{"formula": "UTi2", "sg": "Fd-3m", "xc": "PBEsol+SOC", "density of states N(E) averaged over approximately E_F ± 0.2 eV [states/eV per atom]": 2.157}
{"formula": "A15 V3Ir", "sg": "Pm-3n", "case": "-1.2% biaxial strain in the (110) plane", "xc": "GGA-PBEsol", "remark": "doubtful", "density of states N(E) averaged over approximately E_F ± 0.2 eV [states/eV per atom]": 0.721}
{"formula": "As2SeSBr2", "sg": "Pm", "xc": "rev-vdW-DF2", "average volume per atom [Å^3/atom]": 25.9}
{"formula": "Pd7 V3", "sg": "C2/m, no. 12", "case": "spins ferromagnetic", "xc": "GGA-PBEsol", "density of states N(E) averaged over approximately E_F ± 0.4 eV [states/eV per atom]": 1.078, "DOS spin polarization near E_F [%]": 26.42, "largest on-site spin moment [μB]": 1.039}
{"formula": "Cd1 Mg1 S2", "sg": "Pmc2₁, no. 26", "xc": "PET-OMat-S (machine-learned potential)", "average volume per atom [Å^3/atom]": 24.6}
{"formula": "Ag1 Cu6 Ge1", "sg": "P6̄m2, no. 187", "xc": "GGA-PBEsol", "density of states N(E) averaged over approximately E_F ± 0.2 eV [states/eV per atom]": 0.303}
{"formula": "Hf1 O2 Ti1 Zr2", "sg": "Pm, no. 6", "case": "Pm order with 62% unlike pairs", "xc": "LDA", "density of states N(E) averaged over approximately E_F ± 0.4 eV [states/eV per atom]": 0.401}
{"formula": "Hg2 Mg4 S1 Te5", "sg": "P3m1, no. 156", "xc": "r²SCAN", "ΔE_f [eV/atom]": -0.66}
{"formula": "C₇H₆N₂", "sg": "P2₁, no. 4", "xc": "HSE06+D3", "remark": "doubtful", "hole conductivity effective mass (directional harmonic mean) [m_0]": 6.515}
{"formula": "Ag3 C6 Hg1 K1 N6", "sg": "P312, no. 149", "xc": "HLE16", "remark": "doubtful", "conduction-band effective mass [m_0]": 2.66}
{"formula": "Al2 Ga1 Mn1", "sg": "P6₃/mmc, no. 194", "case": "spins up-up-down-down", "xc": "GGA-PBEsol", "length of lattice vector a [Å]": 4.114, "c-axis lattice parameter [Å]": 7.911, "volumetric mass density [g/cc]": 5.116, "average nearest-neighbor distance [Å]": 2.477}
{"formula": "B3 In2 N5", "sg": "I4̄m2, no. 119", "xc": "TASK", "remark": "doubtful", "hole conductivity effective mass (directional harmonic mean) [m_0]": 0.525}
{"formula": "Cr1 Pt5", "sg": "Pm, no. 6", "case": "on the lattice of CrAu5", "xc": "BEEF-vdW", "density of states N(E) averaged over approximately E_F ± 0.4 eV [states/eV per atom]": 1.368, "largest on-site spin moment [μB]": 3.031}
{"formula": "Fe1 Ni1 Zr4", "sg": "I422, no. 97", "xc": "HSE06", "calculated band gap [eV]": 0.00}
{"formula": "C10H2CuF12O4", "sg": "P-1", "case": "at 4 GPa", "xc": "optPBE-vdW", "magnetic moment [μ_B/atom]": 0.03}
{"formula": "Cu1 Si2 V2", "sg": "P4/mbm, no. 127", "xc": "SevenNet-0 (machine-learned potential)", "stiffness matrix element C44 [GPa]": 106.5, "ν (Hill average)": 0.326, "v_L (polycrystal) [km/s]": 6.587, "v_t (polycrystal) [km/s]": 3.350, "elastic Debye temperature θ_D [K]": 481.4}